compound	symmetry	case	theory	remark	result	measured
YNi<sub>2</sub>Ga<sub>2</sub>	Fddd	-	DFT (PBEsol)	-	volume 16.3 Å³/atom	-
Li<sub>6</sub>Pb<sub>4</sub>TaNbN<sub>8</sub>	C2	-	DFT (PBEsol)	-	onset of strong absorption (10 per μm) 2.284 eV; reflectance at 589 nm 33.07 %; refractive index at 589 nm 3.689; refractive index at 193 nm 1.719; extinction coefficient at 193 nm 2.157	-
Ti2Mn2Ir2GaAl	P-4m2	on the lattice of Ti2Mn2Co2GaAl	r2SCAN meta-GGA	doubtful	calculated band gap 0.00 eV	-
Al8C2S7O	Cm	-0.75% biaxial strain in the (010) plane	HSE06 hybrid DFT	-	calculated band gap 3.13 eV	-
NbCo<sub>3</sub>NiAg	R3m	-	PBEsol+DMFT	-	largest lasting moment of a d shell in the paramagnet 0.534 μB; largest instantaneous moment of a d shell 1.772 μB; mass enhancement of the quasiparticles 1.873	-
Co<sub>2</sub>In<sub>2</sub>Cu	R3m	at the lattice parameters of Co<sub>2</sub>Ag<sub>2</sub>Cu	DFT (PBEsol)	-	density of states within about 0.2 eV of the Fermi level 1.051 states/eV per atom; spin polarisation near the Fermi level -59.42 %; largest spin moment on one atom 1.379 μB	-
Li3AgLu4Se8	P-3m1	-	r2SCANh	-	onset of strong absorption (10 per μm) 3.251 eV; reflectance at 589 nm 21.95 %; refractive index at 589 nm 2.763; extinction coefficient at 589 nm 0.001; refractive index at 193 nm 2.682; extinction coefficient at 193 nm 1.584	-
CdC2N2S2	C2/c	-	r2SCAN meta-GGA	-	mean electron effective mass 1.21 m_e	-
orthorhombic Ti4CdCaO8	Amm2	fixed CaMgTi4O8 cell	r2SCAN+D3(BJ)	-	calculated band gap 0.00 eV	-
Ca<sub>2</sub>CuAgMnO<sub>2</sub>S<sub>2</sub>	I-4m2	-	DFT (PBEsol)	-	density of states within about 0.2 eV of the Fermi level 0.373 states/eV per atom; spin polarisation near the Fermi level -61.25 %	-
BaYCrNiO<sub>5</sub>	P4mm	-	DFT (PBEsol)	-	volume 12.2 Å³/atom	-
VNiCl4I2	C2/m	-	rVV10	without LO-TO splitting	highest zone-center phonon frequency 320 cm-1	-
NaCrS2	P-3m1	on the lattice of NaCrSe2	HISS	-	largest spin moment on one atom 3.099 μB	unstrained NaCrS2 (R-3m): ordered moment = 2.48 μB (for Cr, powder neutron diffraction)
La<sub>2</sub>MnFeO<sub>6</sub>	R-3	-	SCAN	-	net magnetic moment 0.70 μB/atom	-
CSi<sub>7</sub>	I-42m	-	DFT-LDA	-	lowest optical phonon at the zone centre (negative if imaginary) 167.4 cm⁻¹	-
TaCo<sub>2</sub>	Fd-3m	-	HSE06 hybrid DFT	-	calculated band gap 0.00 eV	-